Calculated properties

r²SCAN gives a Ga atom (bonded to 4 O; 3.73 Å from the defect) at interstitial H (charge +1; as a hydroxyl; nearest metals Zn at 2.6 Å, In at 2.6 Å, In at 2.7 Å, Ga at 3.3 Å and Ga at 3.6 Å) in low-density non-crystalline InGaZnO4 (mass density 4.75 g/cm³) (remark: such values missed their lab check; a learned potential made the glass; includes a lasting rearrangement of the glass; the sign means little, as η is near 1) a C_Q(⁷¹Ga) of 6.5 MHz and an electric field gradient asymmetry parameter of 0.95.